First-principles data

Formula, Symmetry, Case, Method, Remark, Calculated widest band gap in the vicinity of the Fermi level [eV]
monoclinic aluminum niobate, "C2/m, monoclinic", "N substituting for O (site 2 of 4), 1 in 32", HSE06@PBE, doubtful, 2.354